DFT results

Calculations on the reaction N-InMe2* + N2H4 → N-InMe(NHNH2)* + CH4 (co-reactant's ligand exchange; following N-H* + InMe3 → N-InMe2* + CH4; the grafted In is bonded to one N and two NH2 of the surface) on β-Si3N4(0001) with 6.0 NH2 and 6.0 NH per nm² (1.50 nm² cell) with r²SCAN+rVV10 (remark: includes a rearrangement of the surface; other bonds change too) yield a zero-point correction to the adsorption energy before reaction of 0.00 eV.

Calculations on the reaction O-H* + TiCl4 → O-TiCl3* + HCl (first ligand exchange) on hydroxylated MgO(111), with 13.1 bridging OH per nm² (0.91 nm² cell) with r²SCAN+rVV10 yield a zero-point correction to the adsorption energy before reaction of 0.05 eV and a zero-point correction to the reaction energy (from the separated reactants to the separated products) of -0.10 eV.

With r²SCAN+rVV10, we obtain for the reaction O-H* + InCp → O-In* + CpH (first ligand exchange) on hydroxylated rutile-SnO2(110) carrying 4.7 terminal OH nm⁻² and 4.7 bridging OH nm⁻² (slab model with a 1.29 nm² lateral cell) (remark: a bond of the adsorbed molecule has already changed; sensitive to the slab's thickness) a zero-point correction to the adsorption energy before reaction of 0.03 eV.

Calculations on the reaction Cu(acac)2 → Cu(acac)* + acac* (dissociative adsorption) on clean iridium (111) surface (slab model with a 1.02 nm² lateral cell) with r²SCAN+rVV10 (remark: a bond of the adsorbed molecule has already changed) yield a zero-point correction to the adsorption energy before reaction of -0.03 eV.

Calculations on the reaction O-H* + ZrBr4 → O-ZrBr3* + HBr (first ligand exchange) on hydroxylated monoclinic HfO2(-111) surface bearing 2.3 terminal OH and 2.3 bridging OH per nm² (simulation box cross-sectional area: 1.31 nm2) with r²SCAN+rVV10 (remark: includes a rearrangement of the surface; other bonds change too) yield a zero-point correction to the adsorption energy before reaction of 0.02 eV.

Calculations on the etch step (*Ge)2(*GeH)Ge• + Cl2(g) → (*Ge)2(*GeH)GeCl + Cl(g) (the dangling bond taking Cl from Cl2) on (2×1)-reconstructed Ge(100) surface with each dimer atom capped by a single H (simulation box with 1.28 nm² in-plane area) with r²SCAN+rVV10 (remark: without the halogen atom's spin-orbit coupling) yield a zero-point correction to the adsorption energy before reaction of 0.01 eV.

With r²SCAN+rVV10, we obtain for the etch step *InF + HF(g) → *InF-F + H (on 1 O) (HF splitting its H-F bond; once the site has reacted with 1 HF) on pristine (111) facet of bixbyite-phase In2O3 (simulation box with 1.78 nm² in-plane area) a zero-point correction to the adsorption energy before reaction of 0.05 eV and a zero-point correction to the reaction energy (from the separated reactants to the product) of 0.11 eV.

With r²SCAN+rVV10, we obtain for the etch step (*Ge)(*GeCl)(*Si)SiCl + H(g) → Si-H-Ge, with the radical bridging the two atoms whose bond has parted (H• breaking the Si-Ge back bond, from the Si side) on Si0.5Ge0.5(100) 2×1 with a single Cl bonded to each dimer atom (periodic surface cell, 1.22 nm² in area) (remark: one random arrangement of the alloy) a zero-point correction to the adsorption energy before reaction of 0.03 eV.